First-principles data

1. *CH$_3$CH(CH$_2$)OH → *CH$_3$C(CH$_2$)OH + *H over W(110): r²SCAN+rVV10//rev-vdW-DF2 (remark: not checked against measurements) reaction energy (each species adsorbed separately) -0.84 eV
2. alpha-Al2O3 in R-3c, La on Al's site next to interstitial H, charge +1: DFT (r2SCAN) Bader charge of O (one atom 3.8 Å from the defect's centre) -1.67 e, Bader charge of Al (one atom 4.0 Å from the defect's centre) 2.51 e, Bader charge of O (one atom 4.2 Å from the defect's centre) -1.66 e, Bader charge of O (one atom 4.5 Å from the defect's centre) -1.66 e
3. AlN (P63mc) with C on 6.25% of the Al sites (3.0×10²¹ cm⁻³), periodic array of neutral dopants, at the undoped r2SCAN lattice, site symmetry m: DFT (r2SCAN) (remark: not checked against measurements) mean linear lattice strain if the cell were freed -0.546 %, lattice strain along c if the cell were freed -1.116 %, lattice strain perpendicular to c if the cell were freed -0.261 %, linear lattice strain per dopant density -1.82 Å³, calculated change in the band gap from the dopants' lattice strain alone 0.104 eV
4. hexagonal La$_2$O$_3$, Sr$_{\mathrm{La}}$-Al$_{\mathrm{La}}$, charge 0, spin 1/2, about C1 symmetry, nucleus: Sr with 6 O at 2.39 to 2.81 Å, part of the defect, 5.46 Å from the atom with the most spin: DD-PBE0 on HSE06 geometries (remark: a lower, rearranged state exists) quadrupole coupling eQVzz/h of ⁸⁷Sr 86.7 MHz, net spin on the atom (in its Voronoi cell) 0.000 electrons
5. gaseous Ga(tBu), name: (tert-butyl)gallium: binary-encounter-Bethe (BEB) theory on Hartree-Fock orbitals with an ωB97M-V threshold (remark: this method missed its lab check) peak total electron-impact ionization cross section 14.5 Å²
6. polar orthorhombic (Pca21) HfO2 with Y on 6.25% of the cation sites and compensating vacancies on 1.56% of the O sites, with the dopants filling adjacent cation planes in turn, normal to the polar phase's b axis, stress-free, Hf30Y2O63 cell: DFT-LDA (remark: not checked against measurements) Hill bulk modulus 226 GPa, Hill shear modulus 111 GPa
7. 3C-SiC in F-43m, V migration by the interstitial mechanism, path: the lowest for long-range travel, charge +2: DFT (r2SCAN) (remark: a change of spin could lower the barrier; a rival form or path lies close; not checked against measurements) lowest principal value of the saddle's elastic dipole less the ground state's orientation average (positive if it expands the crystal) -12.9 eV, middle principal value of the saddle's elastic dipole less the ground state's orientation average (positive if it expands the crystal) 3.3 eV, highest principal value of the saddle's elastic dipole less the ground state's orientation average (positive if it expands the crystal) 19.7 eV
8. a single Co adatom on Ta(110) with Ru in a quarter of its top layer: transition-state theory on PBEsol with r²SCAN+rVV10's prefactor (remark: not checked against measurements; the added element's arrangement is assumed) rate per path of hopping in the easiest direction (25 °C) 2.0 s⁻¹, rate per path of hopping in the easiest direction (100 °C) 590 s⁻¹, rate per path of hopping in the easiest direction (250 °C) 380000 s⁻¹, rate per path of hopping in the easiest direction (400 °C) 1.4e+07 s⁻¹
9. Al$_2$O$_3$/As-terminated In$_{0.5}$Ga$_{0.5}$As(001), regular As-As bond with added 2 H (charge 0; 1.2 Å into the In0.5Ga0.5As from the interface; nearest its centre are As at 1.2 Å, H at 1.4 Å and In at 2.5 Å) in a stack: PBEsol on HSE06 geometries (remark: atoms' shifts narrowly missed their lab check; one small model of the interface; the alloy is an ordered stand-in; atoms move off their sites) initial-state Al 2p binding-energy shift caused by the defect (one atom 3.3 Å from the defect's centre) 0.13 eV, initial-state As 3d binding-energy shift caused by the defect (one atom 3.6 Å from the defect's centre) 0.16 eV, initial-state As 3d binding-energy shift caused by the defect (one atom 3.7 Å from the defect's centre) 0.16 eV, initial-state O 1s binding-energy shift caused by the defect (one atom 3.8 Å from the defect's centre) 0.10 eV, initial-state In 3d binding-energy shift caused by the defect (one atom 4.0 Å from the defect's centre) 0.06 eV, initial-state In 3d binding-energy shift caused by the defect (one atom 4.2 Å from the defect's centre) 0.06 eV
10. MoC in P$\bar{6}$m2, hexagonal, Sn$_{\mathrm{i}}$: RPBE on r²SCAN geometries (remark: not checked against measurements; it pushes an atom of C off its site) solution energy (against bulk Sn) 11.28 eV
11. a single Cu adatom on monolayer 1T-ZrS2: r²SCAN+rVV10 (remark: may depend on the cell and k-mesh) distance to the nearest S atom (at its lowest site) 2.20 Å, height above the clean surface's outermost atom (at its lowest site) 0.47 Å, Bader charge (at its lowest site) 0.49 e, magnitude of its Hirshfeld spin moment (at its lowest site) 0.00 μB
12. C-type Y$_2$O$_3$, V$_{\mathrm{Y}}$-Si$_{\mathrm{Y}}$, lowest-energy configuration for each charge state: DD-r²SCAN (remark: not checked against measurements) relaxation volume (charge -2, Fermi level at the valence band top) -3.5 Å³, relaxation volume (charge -2, Fermi level at the conduction band bottom) -12.8 Å³, slope of the formation energy with tensile biaxial strain in the (001) plane (charge -2, Fermi level at the valence band top, minimum over orientations) -79 meV/%, slope of the formation energy with tensile biaxial strain in the (001) plane (charge -2, Fermi level at the valence band top, maximum over orientations) 106 meV/%, slope of the formation energy with tensile strain under uniaxial stress along [110] (charge -2, Fermi level at the valence band top, minimum over orientations) -38 meV/%, slope of the formation energy with tensile strain under uniaxial stress along [110] (charge -2, Fermi level at the valence band top, maximum over orientations) 58 meV/%
13. 4-atom zinc nucleus on α-cristobalite SiO$_2$(101) bearing 4.9 single (non-geminal) silanols per nm², unreacted on the surface: r²SCAN+rVV10 (remark: this method missed its lab check; the flat form isn't level) energy of the heaped or upright form less the flat-lying form -0.61 eV
14. the reaction Al(CH3CH(CH2)CH3)2(EtCp)* → Al(CH3CH(CH2)CH3)(EtCp)* + CH3CH(CH2)CH3* on Al/Ir-terminated IrAl(110): rev-vdW-DF2 (remark: this method missed its lab check; an adsorbate's ring lies on the surface, and has nearly left its metal; only an estimate, as no saddle converged) activation barrier from the adsorbed reactant 0.56 eV
15. amorphous In-Ga-Zn oxide (In:Ga:Zn = 1:4:1), O atom (bonded to 2 In and 1 Ga; to 2 In, 1 Ga and 1 Zn without the defect; 3.99 Å from the defect) at interstitial H (charge -1; as H on metal; nearest metals Ga at 1.7 Å, Zn at 1.8 Å, Ga at 2.8 Å, Ga at 3.0 Å and Ga at 3.1 Å): HSE06 on r²SCAN geometries (remark: such values missed their lab check; a learned potential made the glass; usually not the lowest form at this charge) quadrupole coupling C_Q of ¹⁷O 4.96 MHz
16. wurtzite ZnO in P63mc, K on Zn's site, charge 0, spin 1/2, about Cs symmetry, nucleus: Zn with 4 O at 1.95 to 1.98 Å, 4.67 Å from the atom with the most spin, mean of 2 alike: hybrid DFT (HSE06) (remark: the isotropic part lacks core polarization) isotropic ⁶⁷Zn hyperfine coupling a -2.25 MHz, axial ⁶⁷Zn hyperfine coupling b (A∥ = a + 2b) 0.50 MHz
17. 1T-ZrS$_2$ monolayer, free-standing, with one top-side S point vacancy and one Zr atom, at the top of the penetration barrier: r²SCAN+rVV10 (remark: the spin state depends on the k-mesh) Hirshfeld moment of Zr 0.29 μB, net spin moment 0.0 μB
18. fourth transition state in the aqueous cleavage of the Si-N bond of SiF3-N(CH3)SiH3 (a cluster model of SiCN) by water (helped by H3PO4), 3 further explicit waters, etchant at 1 mol/L, associative path; at this point: Si-O breaks and H transfer: ωB97M-V/SMD//B3LYP-D4 Si-N Wiberg bond order (bond to the leaving group) 0.46, intrinsic atomic orbital charge on the central Si 1.97 e, intrinsic atomic orbital charge on the leaving N -0.78 e
19. H-passivated GaN(000$\bar{1}$), except at the reaction site, reaction SiH3* + H* → SiH4(g) (recombinative desorption) at two neighbouring top atoms (N-SiH3 and N-H), three out of four top-layer atoms carry H, 1.05 nm² simulation cell: r²SCAN+rVV10 zero-point correction to the reaction energy (to the separated products) -0.21 eV
20. antiparallel bilayer of H-WTe2 on HfS2 sliding from AbC AcA to AbC BaB stacking, anion positions in capital letters, lowest plane first, strained to remove the lattice mismatch: rev-vdW-DF2 (remark: not checked against measurements; rough, as the gap is nearly or fully closed) change in the electrostatic potential step (vacuum above minus below) -17.0 mV, switchable 2D polarization (half the magnitude of the change in the vertical dipole per area) 0.075 pC/m
21. protolytic elimination of HCl from NbCl$_5$ + CH$_3$CH$_2$OH to form Nb(CH$_3$CH$_2$O)Cl$_4$ in the gas phase: ωB97X-D3(BJ) Nb-O distance (new bond in the first product) 1.83 Å, Nb-O Mayer bond order (new bond in the first product) 1.16, Hirshfeld charge on the Nb in the first product 0.78 e, H-Cl distance (new bond in the second product) 1.28 Å, H-Cl Mayer bond order (new bond in the second product) 0.99
22. OH-bearing a-Ta$_2$O$_5$ + 3.1 HCl(ads)/nm² in a rearranged geometry, surface unit cell of 1.27 nm²: rev-vdW-DF2//r²SCAN+rVV10 (remark: one patch of a glass that a learned potential made; the starting surface has a lower form) shift of the vacuum level from the unmodified surface (against the potential deep in the slab) 1.09 eV
23. monoclinic ZrO$_2$ in P2$_1$/c, monoclinic, Si$_{\mathrm{Zr}}$-C$_{\mathrm{O}}$, charge +3, spin 1/2, on the O site with 3 Zr at a mean 2.09 Å, about C1 symmetry, nucleus: O with 1 C at 1.33 Å and 2 Zr at 2.13 to 2.35 Å, 1.33 Å from the atom with the most spin: r²SCAN on HSE06 geometries (remark: in a test radical the isotropic part was over 25% off the all-electron value) isotropic ¹⁷O hyperfine coupling a -25.7 MHz, axial ¹⁷O hyperfine coupling b (A∥ = a + 2b) -20.0 MHz
24. C replacing O, plus added H, near the interface of an amorphous Al$_2$O$_3$ layer on amorphous In$_3$GaZn$_2$O$_8$, 0.3 Å into the a-Al$_2$O$_3$ from interface 1: hybrid DFT (HSE06) (remark: one site in one model; includes a wider rearrangement of the stack; its depth differs with its charge; not checked against measurements) binding energy (positive if bound) relative to a free H atom (charge +3 before and after) 4.50 eV, binding energy (positive if bound) relative to a free H atom (charge +1 before and after) 3.76 eV
25. amorphous indium gallium zinc oxide with an atomic ratio of In:Ga:Zn = 2:1:3, In atom (neighbours O at 2.10, 2.12, 2.20 and 2.28 Å; H at 1.79 Å; nearest metal Ga at 3.15 Å; 1.79 Å from the defect) at an O vacancy holding one H (charge -1; as H on metal; the missing O was bonded to 2 In and 2 Zn; nearest metals Zn at 1.7 Å, In at 1.8 Å, Zn at 2.0 Å, In at 2.4 Å and In at 3.5 Å): DFT (r2SCAN) (remark: such values missed their lab check, which had only other elements; a learned potential made the glass; it may ionize in a larger cell; metals trap two of the electrons, and in HSE06 such forms are almost never as stable as charge +1) quadrupole coupling C_Q of ¹¹⁵In -150 MHz, field-gradient asymmetry η 0.37
26. ligand redistribution BBr$_3$(g) + SiH$_2$I$_2$(g) → BBr$_2$I(g) + SiH$_2$BrI(g): ωB97M-V//ωB97X-D3(BJ) Eckart tunneling factor at the highest transition state (100 °C) 1, Eckart tunneling factor at the highest transition state (200 °C) 1, Eckart tunneling factor at the highest transition state (300 °C) 1, Eckart tunneling factor at the highest transition state (400 °C) 1
27. AlN(10-10), with one OH on each top Al and one H on each top N, band of the bend of NH bonded to three Al (mixed with the bend of OH bonded to Al and Mo; the 2nd highest in wavenumber of 3 such; 2 modes per cell) at the reacting site after the step O-H* + MoO2Cl2 → O-MoO2Cl* + HCl, 0.9 nm² cell: DFT (PBEsol) (remark: the product may have lower forms) harmonic wavenumber (intensity-weighted mean) 926 cm-1
28. reaction Pt(CH3)3(Cp)* → Pt(cyclo[CCHCHCHCH])(CH3)3* + H* on Si-terminated PtSi(011) (axes b < a < c) precovered with 5.7 Cl per nm², 1.58 nm² surface supercell: rev-vdW-DF2 (remark: the surface itself rearranges; the layer rearranges into a higher form than its reference, and a lower one may exist) C-H distance in the transition state (breaking bond) 1.44 Å, magnitude of the transition state's imaginary frequency (rigid slab) 628 cm-1, net Bader charge on the adsorbate in the transition state -0.23 e, zero-point correction to the forward barrier -0.15 eV
29. a-InGaZnO$_4$ terminated by OH at an areal density of 6.9 nm⁻², band of the bend of OH bonded to two Zn (one mode per cell) at the reacting site after the step O-H* + O-SiH3* → (O)2SiH2* + H2 (earlier: SiH3(NiPr2) binds at O-H and loses NiPr2 as HNiPr2), 1.2 nm² supercell: rev-vdW-DF2 (remark: not checked against measurements; one small patch, and a learned potential made the glass; the product may have lower forms) infrared intensity (per cell, field normal to the surface) 3.4 km/mol
30. the reaction HCOOH* → COOH* + H* on Ru(0001) precovered with 1.3 dmbd per nm², 1.59 nm² cell, dmbd: 2,3-dimethylbutadiene: harmonic transition-state theory on optB88-vdW//rev-vdW-DF2 (remark: the same calculation in rev-vdW-DF2 missed its lab check on clean surfaces' barriers) log10 of the forward rate constant in s⁻¹ (200 °C) 10.3, log10 of the forward rate constant in s⁻¹ (300 °C) 10.7, log10 of the forward rate constant in s⁻¹ (400 °C) 10.9, log10 of the backward rate constant in s⁻¹ (300 °C, per site at unit coverages) 3.0
31. zinc-blende BP, Co$_{\mathrm{i}}$, defect charge +1, spin moment 2 μ$_B$, concentration 1·10²⁰ cm⁻³, neglecting scattering by free electrons and holes: PBEsol (partly with r²SCAN force constants) + T-matrix and Boltzmann transport (remark: the same calculation in r2SCAN missed its lab check on dopants that give free carriers; leaves out scattering by the defect's spin or reorientation; from a small supercell, whose images affect the defect strongly) lattice thermal conductivity at 200 K 287 W/(m K), lattice thermal conductivity at 400 K 135 W/(m K), lattice thermal conductivity at 600 K 95.0 W/(m K)
32. amorphous In-Ga mixed oxide with a molar In-to-Ga ratio of 3:1, O atom (bonded to 3 In and 1 Ga; 3.73 Å from the defect) at an O vacancy with one H 3.2 Å away (charge -1; as H on metal; the missing O was bonded to 4 In; the metals nearest to the vacant site are In at 1.8 Å, In at 1.8 Å, In at 2.4 Å, In at 3.8 Å and In at 3.8 Å): HSE06 on r²SCAN geometries (remark: such values missed their lab check; a learned potential made the glass; metals trap two of the electrons, and in HSE06 such forms are almost never as stable as charge +1) quadrupole coupling C_Q of ¹⁷O 4.02 MHz